Calculated properties

When Ba<sub>5</sub>Mg<sub>4</sub>Ga<sub>4</sub> (I4/m) is calculated with r2SCAN, the Ga local moment is 0.10 μ_B.
We ran HSE06 on AgTcCl<sub>4</sub> (P-1) and found that its theoretical smallest valence-to-conduction band separation at the same k-point is 2.62 eV.
When NaCuF<sub>3</sub> (P2<sub>1</sub>/c) is calculated with r²SCAN shifted to the HSE06 gap, the refractive index for 589 nm light polarised at an angle of 21° to the a-axis is 1.53, the RI at 589 nm (along b) is 1.54 and the refractive index at 11° from [001] at a wavelength of 589 nm is 1.58.
We ran r2SCAN on SrPtAl (Pbcm) and found that its theoretical band gap E<sub>g</sub> is 0.0 eV.
When RhRuO<sub>4</sub> (Cmmm) is calculated with r2SCAN, the wavelength of the reflectance dip is 540 nm and the reflectance at the dip is 26 %.
When VSbO4 (Pnna) is calculated with r²SCAN shifted to the HSE06 gap, the static refractive index n(0) is 2.50, the high-frequency dielectric constant is 6.24, the refractive index at a wavelength of 589 nm is 2.70, the birefringence in the long-wavelength limit is 0.132, the Δn at 589 nm is 0.174 and the threshold energy for direct absorption of 1 per micrometer is 2.60 eV.
When BaGaSbO<sub>5</sub> (C2/c) is calculated with r2SCAN, the conduction-band effective mass along b is 0.33 m_0, the electron m* at 7° relative to [101] is 0.34 m_0 and the electron m* at 10° relative to [10−1] is 0.38 m_0.
We ran r2SCAN on Ba2Pt2In3Sn (Cm) and found that its zz component of the Sn electric-field-gradient tensor in its principal axis system is 9.21 ×10²¹ V/m² and its Sn quadrupolar asymmetry parameter η<sub>Q</sub> is 0.32.
We ran r2SCAN on W<sub>2</sub>FePt (I4/mmm) and found that its intensity reflection coefficient at 450 nm is 59 %, its intensity reflection coefficient at 550 nm is 59 %, its intensity reflection coefficient at 633 nm is 63 % and its intensity reflection coefficient at 650 nm is 64 %.
When C<sub>4</sub>H<sub>20</sub>B<sub>6</sub>N<sub>2</sub>O<sub>14</sub> (P-1) is calculated with r²SCAN+rVV10 shifted to the HSE06 gap, the threshold energy for direct absorption of 1 per micrometer is 8.18 eV, the theoretical E<sub>onset</sub> − E<sub>g</sub> is 0.79 eV, the threshold energy for direct absorption of 10 per micrometer is 8.90 eV, the optical absorption coefficient for vertical transitions at a wavelength of 589 nm is 0.00 per μm and the ideal solar cell efficiency η (thickness L = 0.5 μm, direct absorption) is 0.0 %.
When C<sub>13</sub>H<sub>16</sub>Br<sub>2</sub>Zr (P-1) is calculated with r²SCAN+rVV10, the electron m* at 24° relative to [101] is 6.2 m_0, the electron m* at 23° relative to [11−1] is 10 m_0 and the electron m* at 20° relative to [1−1−1] is 42 m_0.
When Y<sub>5</sub>PSe<sub>5</sub> (C2/m) is calculated with r²SCAN+rVV10, the elastic stiffness constant C<sub>11</sub> is 137 GPa, the elastic stiffness constant C<sub>12</sub> is 23.9 GPa, the elastic stiffness constant C<sub>13</sub> is 42.2 GPa, the elastic stiffness constant C<sub>22</sub> is 190 GPa, the elastic stiffness constant C<sub>23</sub> is 23.4 GPa and the elastic stiffness constant C<sub>33</sub> is 141 GPa.
When YTiGe<sub>3</sub> (P6<sub>3</sub>/mmc) is calculated with r2SCAN, the ⟨q<sub>Bader</sub>⟩(Y) is 1.74 e, the ⟨q<sub>Bader</sub>⟩(Ti) is 1.18 e and the ⟨q<sub>Bader</sub>⟩(Ge) is -0.97 e.
When Cu2Sn3 (P63/mmc) is calculated with r2SCAN, the plasma frequency ω<sub>p</sub> is 6.71 eV, the rms band velocity at the Fermi level is 9.61 ×10⁵ m/s, the bulk resistivity × electron mean free path is 11.0 ×10⁻¹⁶ Ω m², the smallest principal plasma frequency is 6.69 eV, the maximum plasma frequency is 6.75 eV and the ρ × λ (best axis) is 10.9 ×10⁻¹⁶ Ω m².
We ran r2SCAN on Li<sub>5</sub>Zn<sub>2</sub>Al<sub>2</sub> (P-3m1) and found that its lightness (L*) is 68, its a* value is 18, its b* value is -4 and its C* (CIELAB color) is 19.
We ran r2SCAN on hexagonal Hf3Zr3IrBi2 (P-62m) and found that its volume per atom is 22 Å³/atom.